1. HfZrMoCo (P4mm): SCAN mean density of states in a window of roughly ±0.2 eV centred on E$_{F}$ 0.864 states/eV per atom, Fermi-surface average of v$_{F}$ 3.854 10⁵ m/s, electron spin polarization in an energy window around E$_{F}$ -0.14 %, highest spin moment of any atom 1.324 μB
2. ZrTaSnTe$_{6}$ (P3m1): r2SCAN+D3(BJ) mean density of states in a window of roughly ±0.2 eV centred on E$_{F}$ 0.433 states/eV per atom
3. TiCrC2 (R3m), on the lattice of TiMoC2: r2SCAN+rVV10 mean density of states in a window of roughly ±0.2 eV centred on E$_{F}$ 0.086 states/eV per atom
4. NaMoCl$_{6}$ (R$\bar{3}$): PBEsol+SOC mean density of states in a window of roughly ±0.2 eV centred on E$_{F}$ 0.661 states/eV per atom, highest spin moment of any atom 0.827 μB, max. abs. orbital moment on a single atom 0.153 μB
5. MgYAu$_{2}$Cd$_{2}$ (P$\bar{3}$m1), (0001) in-plane biaxial strain of +0.5%: hybrid DFT (HSE06) mean density of states in a window of roughly ±0.2 eV centred on E$_{F}$ 0.400 states/eV per atom, strain energy 0.621 meV/atom, average of the two in-plane principal stresses (tension taken as positive) 0.980 GPa
6. Cr$_{2}$Co (Fd$\bar{3}$m), (111) in-plane biaxial strain of -1%: r2SCAN+rVV10 (remark: doubtful: the average over energy may be far from the value at the Fermi level itself, and can even change the other way) mean density of states in a window of roughly ±0.2 eV centred on E$_{F}$ 0.911 states/eV per atom
7. Mo$_{2}$Nb$_{2}$CN$_{3}$ (Pmm2), constrained to the Ta$_{2}$Nb$_{2}$CN$_{3}$ lattice: DFT (r2SCAN) mean density of states in a window of roughly ±0.2 eV centred on E$_{F}$ 0.281 states/eV per atom
8. Hf$_{2}$PdN (P6$_{3}$/mmc): MS2 mean density of states in a window of roughly ±0.2 eV centred on E$_{F}$ 0.607 states/eV per atom
9. MgZrPd$_{2}$ (Fm$\bar{3}$m): DFT (r2SCAN) mean density of states in a window of roughly ±0.2 eV centred on E$_{F}$ 0.609 states/eV per atom, Fermi-surface average of v$_{F}$ 5.462 10⁵ m/s, ħω_p (directional average) 5.564 eV, (ρλ)_avg over directions 9.550 10⁻¹⁶ Ω m²
10. ordered VS$_{0.5}$SeTe$_{0.5}$ (P3m1): hybrid DFT (HSE06) mean density of states in a window of roughly ±0.2 eV centred on E$_{F}$ 0.195 states/eV per atom, electron spin polarization in an energy window around E$_{F}$ 55.86 %, highest spin moment of any atom 1.756 μB
11. CuPt (P4/mmm): hybrid DFT (HSE06) mean density of states in a window of roughly ±0.2 eV centred on E$_{F}$ 0.429 states/eV per atom, Fermi-surface average of v$_{F}$ 7.431 10⁵ m/s
12. LaRuIrP$_{2}$ (I$\bar{4}$m2): SCAN+rVV10 mean density of states in a window of roughly ±0.2 eV centred on E$_{F}$ 0.342 states/eV per atom